Computed values

## AlN(0001) contacted by ScRe2
r2SCAN with HSE06 band edges results
remark: this method failed its lab check
electron barrier: 2.58 eV
hole barrier: 3.02 eV

## orthorhombic MgGeN2(120) on top of tetragonal CaMoO4(101)
r2SCAN+rVV10 with HSE06 band edges results
valence offset (film less substrate): 2.14 eV
conduction offset (film less substrate): 1.49 eV

## P6/mmm YSi2(11-20) on I41/amd LuVO4(100)
r2SCAN+rVV10 results
remark: this method failed a lab check: work of separation
work of separation: 0.66 J/m²

## CuSe2 on InGaP2(001)
r2SCAN with HSE06 band edges results
remark: this method failed its lab check
electron barrier: 1.07 eV
hole barrier: 0.66 eV

## β-Ga2O3(100) contacted by TiN
r2SCAN with HSE06 band edges results
remark: this method failed its lab check
electron barrier: 0.02 eV
hole barrier: 4.16 eV
experiment: TiN on Ga2O3 (β): Schottky barrier for electrons = 0.98 eV (single crystal, (-201) face, Richardson plot)

## Si1−xGex (x = 0.90625)/ZnSe, (110) orientation, at the in-plane lattice constant of GaAs
HSE06 + spin-orbit coupling results
hole barrier from the first layer into the second: 1.533 eV
calculated first layer's gap: 0.745 eV
calculated second layer's gap: 2.318 eV

## cubic CaF2(111) on top of rhombohedral YOF(0001)
r2SCAN+rVV10 with HSE06 band edges results
valence offset (film less substrate): -2.80 eV
conduction offset (film less substrate): 0.03 eV

## cubic In2O3(110) contacted by C15 PrMg2(110)
r2SCAN+rVV10 with HSE06 band edges results
remark: this method failed a lab check: a barrier's change between two metals on one substrate; 4f levels left out
electron barrier: -0.53 eV
hole barrier: 3.13 eV

## Ge/AlAs1−xPx (x = 0.8125), (110) orientation, at the in-plane lattice constant of Si0.0625Ge0.9375
HSE06 + spin-orbit coupling results
hole barrier from the first layer into the second: 1.536 eV
calculated first layer's gap: 0.698 eV
calculated second layer's gap: 2.014 eV

## F-43m SiGe(110) on F-43m CuBr(110)
r2SCAN+rVV10 results
work of separation: 1.15 J/m²
shortest distance across: 2.21 Å
interface dipole: -0.03 eV

## BAs(110) contacted by CoAl
r2SCAN with HSE06 band edges results
remark: this method failed a lab check: a barrier's change between two contacts on one III–V crystal; this method failed a lab check: a barrier's change between two nitrides or other such compounds on Si or Ge
electron barrier: 1.46 eV
hole barrier: 0.30 eV

## KNbxSb1−xO3 (x = 0.75)/BaxPb1−xSnO3 (x = 0.5), (001) orientation, at the in-plane lattice constant of KNb0.75Sb0.25O3
a dielectric-dependent hybrid + spin-orbit coupling results
hole barrier from the first layer into the second: -0.247 eV
calculated first layer's gap: 3.199 eV
calculated second layer's gap: 3.160 eV

## R-3 MgPdF6(11-20) on P42/mnm GeO2(100)
r2SCAN+rVV10 with HSE06 band edges results
valence offset (film less substrate): -1.98 eV
conduction offset (film less substrate): -1.50 eV

## CoAl(110) deposited on Al2O3(0001) (corundum structure)
r2SCAN+rVV10 results
remark: this method failed a lab check: a work of adhesion's change between two substrates
work of separation: 1.46 J/m²
work of adhesion (at most twice the metal's surface energy): 1.46 J/m²
contact angle: 117 degrees

## tetragonal MgSiAs2(110) on top of rhombohedral RbPrSe2(10-11)
r2SCAN+rVV10 with HSE06 band edges results
remark: 4f levels left out
valence offset (film less substrate): 0.86 eV
conduction offset (film less substrate): 0.10 eV

## Pb(001) deposited on Pt-terminated PtCoO2(0001) (delafossite structure)
r2SCAN+rVV10 results
spacing: 2.22 Å

## tetragonal AlGaAs2(100) [zincblende (110)] on top of orthorhombic antiperovskite Sr3SiO(100)
r2SCAN+rVV10 with HSE06 band edges results
valence offset (film less substrate): -1.32 eV
conduction offset (film less substrate): -0.25 eV

## GaN(0001) contacted by NbB2
r2SCAN with HSE06 band edges results
remark: this method failed its lab check
electron barrier: 1.88 eV
hole barrier: 1.28 eV

## orthorhombic PtSi(011)/tetragonal SnO2(101) junction
r2SCAN+rVV10 results
shortest distance across: 1.61 Å
interface dipole: -0.55 eV

## Te substituting for Si at the TiSi(010)/Si(110) interface, 1.59×10¹⁴ per cm²
HSE06 results
remark: the contact is strongly strained; an idealized interface; the same calculation in r2SCAN failed its lab check
segregation energy (from the interior of Si): -2.83 eV
segregation energy (from the interior of TiSi): -3.06 eV
partition energy (inside TiSi less inside Si): 0.23 eV

## mullite-type Bi2Al4O9(001)/orthorhombic ZnSb(100) junction
r2SCAN+rVV10 results
work of separation: 0.63 J/m²
shortest distance across: 2.00 Å
interface dipole: -1.53 eV

## Fm-3m TaN(100) on Im-3m Nb(100)
r2SCAN+rVV10 results
work of separation: 3.00 J/m²
shortest distance across: 2.23 Å
contact potential: -0.52 eV

## InxAl1−xSb (x = 0.3125)/AlxGa1−xSb (x = 0.9375), (001) orientation, at the in-plane lattice constant of GaSb
HSE06 + spin-orbit coupling results
electron barrier from the first layer into the second: -0.003 eV
hole barrier from the first layer into the second: 0.206 eV
calculated first layer's gap: 1.220 eV
calculated second layer's gap: 1.423 eV

## monolayer WSi2N4 on RhTe2
r2SCAN+rVV10 results
unrelaxed work of separation: 0.286 J/m²
spacing: 3.523 Å
work function of the contact: 5.190 eV
change of vacuum level on adding the sheet: -0.298 eV

## tetragonal Ni3P(110)/tetragonal Cu2ZnGeS4(110) junction
r2SCAN+rVV10 results
remark: this method failed a lab check: work of separation
work of separation: 1.07 J/m²

## TiN(001) on GaN(10−10) (wurtzite structure)
r2SCAN+rVV10 results
remark: this method failed its lab check
work of separation: 1.34 J/m²
work of adhesion (at most twice the metal's surface energy): 1.34 J/m²
contact angle: 104 degrees

## P in place of As at the interface of Pd(001) on GaAs(001), 1.56×10¹⁴ per cm²
HSE06 results
remark: an idealized interface; the same calculation in r2SCAN failed its lab check on Si and Ge
energy relative to the main interface site (in place of As, in the interior of GaAs): 0.03 eV
energy relative to the main interface site (in place of As, in the fourth atomic layer of GaAs): 0.04 eV
energy relative to the main interface site (in place of As, in the second atomic layer of GaAs): 0.00 eV

## CoSn2 on H-terminated diamond(111)
r2SCAN with HSE06 band edges results
remark: this method failed its lab check
electron barrier: 4.80 eV
hole barrier: 0.49 eV

## Si1−xGex (x = 0.25)/Si1−xGex (x = 0.75), (001) orientation, at the in-plane lattice constant of Si0.25Ge0.75
HSE06 + spin-orbit coupling results
electron barrier from the first layer into the second: 0.496 eV
hole barrier from the first layer into the second: -0.275 eV
calculated first layer's gap: 0.704 eV
calculated second layer's gap: 0.925 eV

## amorphous SiO2/largely crystalline HfO2 with an oxide layer of 75% Li and 25% Ca
r2SCAN with HSE06's opening results
remark: a learned potential made the glass
calculated slab gap: 4.848 eV

## rhombohedral Sb(0001)/tetragonal AgTcO4(001) junction
r2SCAN+rVV10 results
remark: this method failed a lab check: work of separation
work of separation: 0.42 J/m²

## P63/mmc WS2(0001) on I4/mmm Ba2HfS4(110)
r2SCAN+rVV10 results
work of separation: 0.21 J/m²
shortest distance across: 3.06 Å
interface dipole: 0.01 eV